DFT results

UCuSn (#194) was studied in PBE, where its mass per unit volume equals 11.51 g/cm3, its ΔE vs. competing phases equals 23 meV/atom, its crystal binding energy relative to isolated atoms equals 4.37 eV atom⁻¹ and its density of states at the Fermi level equals 1.24 per eV per atom.

Ag2Zn(CO3)2 (#148) was studied in HSE06, where its computed minimum vertical gap between the valence and conduction bands equals 3.56 eV.

Within PBE, LiAsF6 (#225) is found to have a bulk modulus B0 of 29 GPa.

KLiIr2Te4 (#164) was studied in r²SCAN, where its volume per atom equals 25.1 A^3/atom.

W2O3Cl4 (#12) was studied in r²SCAN+rVV10, where its E_f equals -1.67 eV atom⁻¹.

Within PBE, CsBaBr2Cl (Pnma) is found to have an E_f of -2.18 eV atom⁻¹.

Within r²SCAN+rVV10, AcBiOTe2 (R-3m) is found to have a magnetic moment per atom of 0.00 μB/atom.

Within r²SCAN+rVV10, Fe3Te (#71) is found to have a mass per unit volume of 7.19 g/cm3, a ΔE vs. competing phases of 60 meV/atom, a crystal binding energy relative to isolated atoms of 4.31 eV atom⁻¹ and a density of states at the Fermi level of 0.48 per eV per atom.